First-principles data

Compound  Space group  System  Theory  Remark  Result
2H-WSe2  -  O-for-Se substitution neighboring a H interstitial defect, 2H polytype, at the measured lattice, charge +1, C3v symmetry, local vibrational mode: the 2nd highest of 4, a bend or wag of H across its bond to O, 2-fold degenerate  DFT (r2SCAN)  -  Δω_harm (H→D at the defect) -191.2 cm-1; harmonic H/D frequency ratio with the defect's H replaced by D 1.315; harmonic ¹⁶O → ¹⁸O isotope shift for the defect O atom -5.1 cm-1
diamond-cubic Ge  -  F interstitial defect neighboring an O interstitial defect, at the measured lattice, charge +1, Cs symmetry, local vibrational mode: the 3rd highest of 4, mainly a stretch of Ge-F  DFT (r2SCAN)  -  harmonic ¹⁶O → ¹⁸O isotope shift for the defect O atom -2.5 cm-1
A-type La2O3  -  N-for-O substitution neighboring a Zr-for-La substitution, charge 0, at a 4-fold site of O, C3v symmetry, local vibrational mode: the highest of 2, mainly a stretch of Zr-N  DFT (r2SCAN)  its lab check passed, but had no case like this  Δω_harm (¹⁴N → ¹⁵N at the defect N) -16.3 cm-1
zinc-blende ZnTe  -  P-for-Te substitution neighboring a H interstitial defect, charge 0, C3v symmetry, local vibrational mode: the highest of 7 found about its light atoms, mainly a stretch of P-H  DFT (r2SCAN)  the defect has a further local mode, which wasn't calculated  Δω_harm (H→D at the defect) -629.6 cm-1; harmonic H/D frequency ratio with the defect's H replaced by D 1.393
zinc-blende SiGe  F-43m  B on Ge's site next to a vacancy of Si, an ordered alloy, charge 0, C3v symmetry, local vibrational mode: the highest of 3, 2-fold degenerate  DFT (r2SCAN)  a nearby empty level may soften the modes too much; may depend on the cell's size and k-points  Δω_harm (¹¹B→¹⁰B at defect B) 26.5 cm-1
ordered Hf0.5Zr0.5O2  Pc  N-for-O substitution neighboring a Sr-for-Hf substitution, polar orthorhombic phase, Hf and Zr in alternate (001) planes, charge +2, at a 3-fold site of O, C1 symmetry, local vibrational mode: the highest of 2  DFT (r2SCAN)  its lab check passed, but had no case like this  Δω_harm (¹⁴N → ¹⁵N at the defect N) -22.3 cm-1
4H-SiC  -  B-for-Si substitution neighboring a Sc-for-Si substitution, 4H polytype, charge -1, Cs symmetry, local vibrational mode: the 4th highest of 4, mostly of atoms other than the defect's B, in a phonon gap  DFT (r2SCAN)  its lab check passed, but had no case like this  Δω_harm (¹¹B→¹⁰B at defect B) 2.2 cm-1
θ-Al2O3  -  Hf-for-Al substitution neighboring a H interstitial defect, charge -2, Cs symmetry, local vibrational mode: the highest of 3  DFT (r2SCAN)  -  Δω_harm (H→D at the defect) -476.2 cm-1; harmonic H/D frequency ratio with the defect's H replaced by D 1.389
zinc-blende GaP  F-43m  Si on Ga's site next to Te on P's site, charge 0, C3v symmetry, local vibrational mode: the 2nd highest of 3, mostly of atoms other than the defect's Si, 2-fold degenerate, in a phonon gap  DFT (r2SCAN)  its lab check passed, but had no case like this  ²⁸Si→³⁰Si isotope shift of the harmonic frequency for the defect's Si atom -0.5 cm-1
zinc-blende ZnSe  F-43m  N on Se's site next to a vacancy of Zn, charge -2, C3v symmetry, local vibrational mode: the 2nd highest of 2  DFT (r2SCAN)  -  Δω_harm (¹⁴N → ¹⁵N at the defect N) -8.8 cm-1
wurtzite GaN  P63mc  Zn on Ga's site next to interstitial Be, charge +1, Cs symmetry, local vibrational mode: the 5th highest of 7, in a phonon gap  DFT (r2SCAN)  its lab check passed, but had no case like this  harmonic ¹⁴N → ¹⁵N isotope shift for an N atom 1.75 Å from the defect Be atom -3.0 cm-1
CuAu-I ordered In0.5Ga0.5As  -  Si-for-Ga substitution, In and Ga in alternate (001) planes (the real alloy is mostly random), charge +1, D2d symmetry, local vibrational mode: the 2nd highest of 2  DFT (r2SCAN)  -  ²⁸Si→³⁰Si isotope shift of the harmonic frequency for the defect's Si atom -9.5 cm-1